First-principles data

NH2O⁻ attack on cluster-modeled low-k organosilicate (Si(OSiH3)2(CH3)-OSiH3) in water with Si-O bond rupture (3 further explicit waters, etchant at 1 mol/L, associative path) was studied in r2SCAN-D4/SMD//B3LYP-D4 (remark: this method missed its lab check; the change with temperature is unreliable), where its log10 of the Eyring rate per bond in s⁻¹ (80 °C, 1 mol/L of etchant) equals 4.2.
Within r2SCAN meta-GGA, carbon in Fd-3m, no. 227 (in tension along [110], other stresses relaxed) (remark: past the first instability in r2SCAN) is found to have a transverse strain (perpendicular to the load and to [001], at 20% tensile strain) of -0.4 %, a transverse strain (perpendicular to the load and to [001], at 22.5% tensile strain) of -0.5 %, a transverse strain (perpendicular to the load and to [001], at 25% tensile strain) of -0.5 %, a transverse strain (perpendicular to the load and to [001], at 27.5% tensile strain) of -0.7 % and a transverse strain (perpendicular to the load and to [001], at 30% tensile strain) of -0.7 %.
Within HSE06 hybrid DFT, N_O in zircon (ZrSiO4) (in its lowest form at each charge) (remark: the supercell may bias an open shell's anisotropy; not checked against measurements) is found to have a slope of the formation energy with tensile biaxial strain in the (001) plane (charge 0) of -42 meV/%, a slope of the formation energy with tensile strain under uniaxial stress along [100] (charge 0, minimum over orientations) of -43 meV/% and a slope of the formation energy with tensile strain under uniaxial stress along [100] (charge 0, maximum over orientations) of 4 meV/%.
Within r2SCAN ΔSCF on r2SCAN+rVV10 geometries, a surface O atom (bonded to H and Zr, and to Mo of the adsorbate; 0.8 Å above the adsorbate-free surface's top heavy atom) beside intact adsorbed MoO2Cl2 on OH-terminated m-ZrO2(-111) (4.5 bridging OH nm⁻²) (coverage 0.75 per nm²) (remark: its lab check passed, but had no case like this; a bond of the surface opens) is found to have a core-level O 1s binding energy (from the vacuum level of the adsorbate-free surface, calibrated to one measured line) of 536.15 eV, a core-level O 1s binding-energy shift (relative to the substrate's own line) of 1.48 eV, an initial-state part of the O 1s shift (relative to the substrate's own line) of 0.38 eV and a final-state (screening) part of the O 1s shift (relative to the substrate's own line) of 1.10 eV.
Within PBEsol ΔSCF on r2SCAN+rVV10 geometries, a surface Hf atom (bonded to 3 F and 4 O; 2.7 Å below the surface's top heavy atom; one of 3 alike) of monoclinic HfO2 (-111) surface after fluorination (18.3 × 10¹⁴ F atoms/cm²) (remark: its lab check passed, but had no case like this; the surface is metastable, as it has a lower form; its calibration, in a metal, may not carry over; less sure for a transition metal in a compound) is found to have a core-level Hf 4f7/2 binding energy (from the vacuum level, calibrated to one measured line) of 24.05 eV.
Within ωB97X-D3(BJ), the reactant complex of the gas-phase reaction MoOCl4 + Si(OH)(CH3)(OSiH3)2 → MoO(OSi(CH3)(OSiH3)2)Cl3 + HCl (singlet; second reactant: a molecular model of a silanol beside a methyl; surface modeled: a low-k organosilicate) is found to have an entropy at 298 K and 1 bar relative to the separated reactants of -190.4 J/(mol K) and a total Hirshfeld charge on the first reactant's atoms of -0.05 e.
Within HSE06 hybrid DFT, Pb3Zr5Si in P63/mcm, no. 193 (r2SCAN structure) is found to have a product ρλ of resistivity and mean free path (constant mean free path, along a) of 29.2 ×10⁻¹⁶ Ω m², a product ρλ of resistivity and mean free path (constant mean free path, along c) of 16.1 ×10⁻¹⁶ Ω m² and a product ρλ of resistivity and mean free path (constant mean free path, from the conductivity's mean over directions) of 23.0 ×10⁻¹⁶ Ω m².
A vacancy on Ga's site in wurtzite GaN in P63mc (charge -3, no free-carrier scattering, averaged over directions) was studied in HSE06 (partly with r2SCAN force constants) + T-matrix and Boltzmann transport (remark: the same calculation in r2SCAN missed its lab check on dopants that give free carriers; the defect's scattering is probably a little low; a lower structure may have been missed; this charge state may not be the stable one), where its lattice thermal conductivity at 300 K (1e17 defects/cm³) equals 238 W/(m K), its lattice thermal conductivity at 300 K (1e18 defects/cm³) equals 232 W/(m K), its lattice thermal conductivity at 300 K (1e19 defects/cm³) equals 191 W/(m K), its lattice thermal conductivity at 300 K (1e20 defects/cm³) equals 92.4 W/(m K) and its lattice thermal conductivity at 300 K (1e21 defects/cm³) equals 29.7 W/(m K).
Interstitial Na at the intrinsic stacking fault on (111) in gallium monoarsenide in F-43m, no. 216 (charge +1) was studied in PBEsol on rescaled r2SCAN geometries (VASP) (remark: not checked against measurements; uncertain by about 0.005 eV from the potential step across the fault), where its segregation energy (on the lowest site in the fault, negative if bound, from the side of the polar fault on which the guest's energy is lower) equals -0.427 eV.
the dissociation of gaseous GeH(GeH3) into GeH and GeH3 was studied in CCSD(T)//ωB97X-D3(BJ) (remark: not checked against measurements), where its bond dissociation energy at 0 K equals 2.33 eV.
Within RPBE//r2SCAN+rVV10, the removal of one surface atom as SiI2(g) on Si(111), with one H on each top Si atom, after replacing 5.2 H per nm² by I (1.15 nm² cell) (remark: not checked against measurements; an upper bound) is found to have a removal energy (at the easiest site found, with any ligands taken from the surface) of 3.92 eV.
Within RPBE//rev-vdW-DF2, the reaction Ir(EtCp)(chd)(g) + 13/2 N2H4(g) → Ir(s) + 13 HCN(g) + 15 H2(g) (chd: 1,3-cyclohexadiene) (remark: this method missed its lab check, putting depositions too far uphill) is found to have an electronic reaction energy of 12.65 eV, a reaction free energy with each gas at 1 bar (200 °C) of -5.37 eV, a reaction free energy with each gas at 1 bar (300 °C) of -8.26 eV and a reaction free energy with each gas at 1 bar (400 °C) of -11.20 eV.
The mean line of the regular Si atoms inside the amorphous SiO2 in a stack of 4H-SiC/SiO2 heterostructure formed on the polar faces (model no. 2) was studied in HSE06 ΔSCF (remark: one small model of the interface; the frozen core made Si's shifts 12% too large in test molecules; includes this model's interface dipole), where its core-level Si 2p binding-energy shift (relative to the mean line inside the 4H-SiC) equals 2.64 eV.
Within B2GP-PLYP-D3(BJ)//ωB97X-D3(BJ), the gas-phase ion-pair formation e⁻ + ZnEtBr → ZnBr⁻ + C2H5⁺ + e⁻ (remark: not checked against measurements) is found to have a thermochemical threshold energy at 0 K of 8.74 eV.
Within DFT-LDA, wurtzite AlN with Zn on 16.7% of the cation sites and Si on 16.7% of the cation sites ((0001) film at -3% biaxial strain, one quasi-random Al32Zn8Si8N48 cell) (remark: not checked against measurements) is found to have a lattice constant a of 2.987 Å and a lattice constant c of 5.052 Å.
The reaction O-SiHCl2* + NH2 → O-SiCl2* + NH3 (hydrogen abstraction by a radical; following O-H* + SiHCl3 → O-SiHCl2* + HCl; the grafted Si is bonded to one O of the surface) on SiO2(101) (α-cristobalite, 4.9 single silanols/nm²) (1.63 nm² cell) was studied in r2SCAN+rVV10 (remark: not checked against measurements; depends by tenths of an eV on whether the radical is hydrogen-bonded; depends on whether the radical takes a hydrogen bond), where its activation barrier (from the adsorbed state) equals 0.08 eV, its transition-state energy (relative to the separated reactants) equals 0.03 eV, its reverse barrier (from the adsorbed products) equals 0.87 eV and its overall barrier (largest rise from any state to a later one, desorption included) equals 0.11 eV.
The reaction [C5H7O2]* + Hf(NMe2)4 → NMe2* + [C5H7O2]Hf(NMe2)3* (Hf(NMe2)4 = tetrakis(dimethylamido)hafnium) at a full inhibitor layer of acetylacetone (enol) (bound by Hacac → C5H7O2* + ½ H2; 3.4 per nm²) on pristine (100) surface of TiN (1.78 nm² cell, gas at 10 Pa) was studied in transition-state theory on rev-vdW-DF2//r2SCAN+rVV10 (remark: not checked against measurements; from a constrained structure, not a true saddle; its electronic state is in doubt; the final products' energy is unknown; with estimated vibrations), where its log10 of the net rate per site in s⁻¹, ignoring competing reactions (150 °C) equals -46.3, its log10 of the net rate per site in s⁻¹, ignoring competing reactions (250 °C) equals -38.9 and its log10 of the net rate per site in s⁻¹, ignoring competing reactions (350 °C) equals -33.8.
An O atom (bonded to 2 In, 1 Ga and 1 Zn; 3.86 Å from the defect) at interstitial H (charge -1; as H on metal; nearest metals In at 1.7 Å, In at 2.0 Å, Ga at 2.6 Å, Ga at 2.7 Å and Ga at 3.5 Å) in a-In–Ga–Zn–O with cation ratio In:Ga:Zn = 3:2:1 was studied in r2SCAN meta-GGA (remark: not checked against measurements; a learned potential made the glass; usually not the lowest form at this charge; without the cell's charged background, about 0.2 eV higher per unit of positive charge; with the core hole its sign may differ), where its initial-state O 1s binding-energy shift (relative to its element's mean in the defect-free film) equals 0.20 eV and its initial-state O 1s binding-energy shift (relative to the same atom without the defect) equals -0.09 eV.
an extra Al atom in amorphous Zr61Ni39 (relaxed from the largest voids, mean over sites) was studied in RPBE on r2SCAN geometries (remark: the same calculation in r2SCAN missed its lab check; a learned potential made the glass; other atoms move most in some hops; single hops understate the barrier to diffusion), where its barrier of the easiest single hop equals 0.81 eV.
Within r2SCAN on r2SCAN+rVV10 geometries, a surface Ru atom (bonded to 9 Ru, and to N of the adsorbate; 1.2 Å below the adsorbate-free surface's top heavy atom) beside reacted N2O (split into N2 (on Ru) and O (on Ru)) on (2×2)-O_hcp/Ru(0001) at θ_O = 0.25 (coverage 0.99 per nm²) (remark: other products may be lower) is found to have a Bader charge of Ru (ground state) of 0.14 e and a Bader charge of Ru (with the core hole, counting its charge) of -0.15 e.
Within LAK ΔSCF on r2SCAN geometries, an In atom (with a share of the trapped electrons; neighbours O at 2.14, 2.19, 2.31 and 2.33 Å; nearest metal Zn at 2.87 Å; 5.55 Å from the defect) at interstitial H (charge -1; as a hydroxyl; nearest metals Zn at 2.4 Å, Zn at 2.5 Å, In at 2.6 Å, In at 2.6 Å and In at 2.8 Å) in a-In-Zn-O (cation ratio In:Zn = 1:2) (remark: not checked against measurements; a learned potential made the glass; it may ionize in a larger cell; metals trap two of the electrons, and in HSE06 such forms are almost never as stable as charge +1; includes a lasting rearrangement of the glass; without the cell's charged background, about 0.2 eV higher per unit of positive charge) is found to have a core-level In 3d binding-energy shift (relative to its element's mean in the defect-free film) of -0.48 eV.
one Ti atom on free-standing pristine monolayer GaSe (at the transition state for passing through) was studied in r2SCAN+rVV10 (remark: the highest hop lies on one face, not in the crossing), where its distance from the sheet's mid-plane equals 4.09 Å, its Bader charge of Ti equals 0.84 e, its Hirshfeld moment of Ti equals 2.69 μB, its net spin moment equals 4 μB, its shortest Ti-Se distance equals 2.68 Å and its deformation energy of the sheet equals 0.40 eV.
Within RPBE//rev-vdW-DF2, CC(C)NH2* on Co(0001) (remark: the same calculation in rev-vdW-DF2 missed its lab check) is found to have a formation energy (against CH4(g), NH3(g) and H2(g)) of 5.70 eV.
Within ωB97M-V//ωB97X-D3(BJ), the reactant complex of the gas-phase protolysis Ir(acac)(CO)2 + HCOOH → Ir(HCOO)(CO)2 + Hacac (singlet; Hacac: acetylacetone (enol), acac: acetylacetonate) (remark: not checked against measurements) is found to have an enthalpy at 298 K relative to the separated reactants of -29.5 kJ/mol.